Calculations on an In atom (bonded to 6 O; 2.67 Å from the defect) at interstitial H (charge -1; as a hydroxyl; nearest metals Zn at 2.6 Å, In at 2.7 Å, In at 2.7 Å, In at 2.7 Å and In at 2.9 Å) in amorphous InGaZnO4 generated with a cooling rate of 270 K/ps with LAK on r2SCAN geometries (remark: such values missed their lab check, which had only other elements; a learned potential made the glass; it may ionize in a larger cell; metals trap two of the electrons, and in HSE06 such forms are almost never as stable as charge +1) yield a ¹¹⁵In quadrupole coupling C_Q (eQV_zz/h) of 268 MHz.